{"formula": "amorphous Si3N4 with surface densities of 4.3 NH2 and 4.3 NH per nm²", "case": "reaction N-H* + HfCp(OMe)3 → N-Hf(C5H5)(OMe)2* + MeOH (HfCp(OMe)3 = (cyclopentadienyl)trimethoxohafnium), 1.16 nm² cell, gas at 10 Pa", "xc": "transition-state theory on r2SCAN+rVV10", "remark": "not checked against measurements; its edge-sharing tetrahedra may be unusually reactive; one patch of a glass that a learned potential made; the slab has a lower form", "Arrhenius desorption energy E_des of the gaseous product, T = 250 °C [eV]": 0.44, "log10 of the attempt frequency for desorption of the volatile product in s⁻¹ at 250 °C": 17.1, "log10 of the rate coefficient for desorption of the gaseous product in s⁻¹ at 250 °C": 12.9}
{"formula": "the product complex of the gas-phase ligand exchange MoO2F2 + Al(CH3)3 → MoO2(CH3)F + Al(CH3)2F", "case": "singlet", "xc": "r2SCAN-D4//ωB97X-D3(BJ)", "remark": "not checked against measurements", "enthalpy minus the summed enthalpies of the isolated reactants, all at 298 K [kJ mol⁻¹]": -187.5}
{"formula": "a-InGaZnO4", "case": "O atom (bonded to 1 In and 2 Ga; 3.35 Å from the defect) at interstitial H (charge +1; as a hydroxyl; nearest metals Ga at 2.4 Å, Ga at 2.5 Å, In at 2.5 Å, In at 2.6 Å and Zn at 3.3 Å)", "xc": "LAK on r2SCAN geometries", "remark": "such values missed their lab check; a learned potential made the glass", "C_Q(¹⁷O) [MHz]": 4.76}
{"formula": "ruthenium acetylacetonate Ru(acac)3 on hydroxylated α-Al2O3(0001) with 15.3 bridging OH per nm²", "case": "coverage 0.73 per nm², intact", "xc": "r2SCAN+rVV10", "remark": "not checked against measurements", "adsorption energy, defined as E(adsorbate/surface) − E(surface) − E(free adsorbate) [eV]": -1.03}
{"formula": "BN", "sg": "F-43m", "case": "Ta incorporated on the B sublattice, neutral, 2 unpaired electrons", "xc": "r2SCAN + T-matrix", "remark": "not checked against measurements; leaves out scattering by the defect's spin or reorientation", "resonant frequency of phonon–defect scattering [THz]": 2.9}
{"formula": "second transition state in the aqueous cleavage of the Si-C bond of Si(CH2SiH3)2F-CH2SiH3 (a cluster model of SiC or SiCO) by HF", "case": "3 further explicit waters, etchant at 1 mol/L, associative path; at this point: Si-C breaks and 2 H transfers", "xc": "ωB97M-V/SMD//B3LYP-D4", "Si–C(leaving group) Wiberg bond index": 0.28, "central Si atomic charge (IAO) [e]": 1.72, "IAO partial charge of the leaving carbon atom [e]": -1.15}
{"formula": "bare W(110)", "case": "B atom (in BH3; bonded to 3 H, and to 3 W of the surface) of reacted B2H6 (split into BH3 (on W), BH2 (on W) and H (on W)), coverage 0.88 per nm²", "xc": "RPBE ΔSCF on r2SCAN+rVV10 geometries", "remark": "not checked against measurements; other products may be lower", "chemical shift of the boron 1s binding energy relative to B with 4 H and one B as neighbours in B2H6 vapour after adding the work function of the surface without adsorbate [eV]": -3.17}
{"formula": "amorphous In-Ga-Zn oxide (In:Ga:Zn = 1:2:1)", "case": "O atom (neighbours Ga at 1.83 Å (which has 4 O), Ga at 2.02 Å (5 O), In at 2.29 Å (5 O), In at 2.49 Å (5 O); 2.78 Å from the defect) at an O vacancy holding two H (charge 0; as two H on metals; the missing O was bonded to 3 In; nearest metals In at 2.1 Å, In at 2.1 Å, In at 2.1 Å, Ga at 3.2 Å and Zn at 3.7 Å)", "xc": "LAK ΔSCF on r2SCAN geometries", "remark": "not checked against measurements; a learned potential made the glass", "core-electron binding energy shift ΔCEBE of O 1s from the O mean in the defect-free film [eV]": 0.00}
{"formula": "gaseous MoCl3Br2⁺", "case": "singlet, cation of: dibromotrichloromolybdenum", "xc": "PBE0-D3(BJ)//ωB97X-D3(BJ)", "remark": "a ground state's spin is unsure", "electronic energy difference (triplet minus singlet) [eV]": 0.31}
{"formula": "amorphous SiO2 film surface with an areal OH density of 4.1/nm²", "case": "reaction O-H* + Ru(PhEt)(Et-chd) → O-Ru(Et-chd)(PhEt·H)* (Ru(PhEt)(Et-chd) = (1-ethyl-1,4-cyclohexadiene)(ethylbenzene)ruthenium), 1.45 nm² cell, gas at 10 Pa", "xc": "transition-state theory on rev-vdW-DF2//r2SCAN+rVV10", "remark": "this method missed its lab check on sticking probabilities; a lower path may exist; an approximate top, which may be no true saddle; one patch of a glass that a learned potential made; the adsorbed and transition states count from slightly different forms of the surface; the slab has a lower form; with estimated vibrations", "log10(k/s⁻¹) from the adsorbed state at 250 °C": 1.4}
{"formula": "the gas-phase dissociation ZrCp(NMe2)⁻ → ZrCp + NMe2⁻", "xc": "ωB97M-V//ωB97X-D3(BJ)", "remark": "not checked against measurements; a ground state's spin is unsure", "dissociation energy D_0 [eV]": 3.56}
{"formula": "Al3Sc", "sg": "Pm-3m", "case": "free-standing 1.3 nm diameter [100] nanowire, 32 atoms per repeat, as Al24Sc8", "xc": "RPBE on rescaled r2SCAN geometries", "remark": "this method missed its lab check on elements' work functions", "work function [eV]": 3.75}